Within MACE-MPA-0 (machine-learned potential), BiSbTi4O11 (Cm, #8) (remark: doubtful: the cell and its end members may not have kept one structure) is found to have an energy of mixing from Bi2Ti4O11 and Sb2Ti4O11 in the C2/m structure of -3.727 meV/atom.